DFT results

CaAs2 [Pnma], (001) surface, 20.7 Å film by HISS → calculated band gap 0.00 eV
monoclinic NbP₂ (niobium diphosphide) [#12], (0 1 0) face, 8.1 Å film by vdW-DF3-opt2 → calculated band gap 0.00 eV
Sc2ZnGa, (110) film, about 9 Å thick, with Al for the outermost Ga by hybrid DFT (HSE06) → calculated band gap 0.00 eV
(1 0 0)-oriented orthorhombic W₄Ti₃ surface [#42], 7.9 Å film by hybrid DFT (HSE06) → calculated band gap 0.00 eV
Pd4Sn [Fdd2], (100) surface, 4.8 Å film by HISS → calculated band gap 0.00 eV
Pt5In [C2/m] by hybrid DFT (HSE06) → calculated band gap 0.00 eV
MgF2 [Pbcn], (010) surface, 11.1 Å film by sX-LDA → calculated band gap 8.83 eV [measured: bulk MgF2 (P42/mnm): optical gap = 11.8 eV (single crystal, approximate one-photon absorption edge)]
TiTaSb [I4/mmm], (100) surface, 8.0 Å film by HISS → calculated band gap 0.00 eV
La2NiGa6 [Fm-3m] by DFT (r2SCAN) → calculated band gap 0.00 eV
η-Mn3N2 [I4/mmm], (110) surface, 5.9 Å film by PBEsol+DMFT (remark: not the ground state) → calculated band gap 0.00 eV
InP (indium phosphide), thin (110)-oriented layer, about 10 Å thick, with Sb for the outermost P by r2SCAN+rVV10 → calculated band gap 0.50 eV
BaSrO2 [P-6m2], (11-20) surface, 7.3 Å film by hybrid DFT (HSE06) → calculated band gap 1.66 eV
(0 1 0)-oriented orthorhombic LiNaTe surface [#62], 9.1 Å film by hybrid DFT (HSE06) → calculated band gap 2.85 eV
rhombohedral Co₂Se₃ (cobalt(III) selenide) [#167], (0001) face, 10.3 Å film by DFT (LDA) → calculated band gap 0.00 eV
(0 0 1)-oriented monoclinic InWO₄ surface [#14], 10.6 Å film by DFT (PBEsol) → calculated band gap 1.27 eV
(1 1 0)-oriented tetragonal Ti₂HfC₂N surface [#107], 6.6 Å film by DFT (PBEsol) → calculated band gap 0.00 eV
monoclinic W₃NbS₈ [#6], nanosheet, 2 layers by HSE06+D3(BJ) → calculated band gap 0.00 eV
orthorhombic AgW₅ [#65] by hybrid DFT (HSE06) → calculated band gap 0.00 eV
In2Te, (110) film, about 12 Å thick, with Ag for the outermost In by rMS-RPBEl → calculated band gap 0.00 eV
SnAg₂, thin (100)-oriented layer, about 7 Å thick by HISS → calculated band gap 0.00 eV
(0 1 0)-oriented monoclinic GaInSe₃ surface [#9], 17.9 Å film by DFT (r2SCAN) → calculated band gap 1.48 eV
orthorhombic ordered In₀.₂Ga₀.₈As₀.₂Sb₀.₈ [#44] by HISS+SOC → calculated band gap 0.74 eV
monoclinic Pd₅NiC₂ [#5] by hybrid DFT (HSE06) → calculated band gap 0.00 eV
(1 0 0)-oriented orthorhombic Pd₂V surface [#71], 12.1 Å film by hybrid DFT (HSE06) → calculated band gap 0.00 eV